MACE-MPA-0 (machine-learned potential) run on Cd8Se3Te5 (space group Pm), Pm order with 33% unlike pairs finished: ΔE relative to the Pm ordered structure (46% unlike pairs) = 0.526 meV/atom
PBEsol run on CsCl-type LaHg (space group Pm-3m) finished: ρ_calc = 9.962 g/cm^3, average nearest-neighbor distance ⟨d_NN⟩ = 3.325 Å, lattice parameter a = 3.839 Å, mean Hg-site bond distance (CN = 8) = 3.325 Å [experimental value: a = 3.837 Å (B2 type, X-ray diffraction)]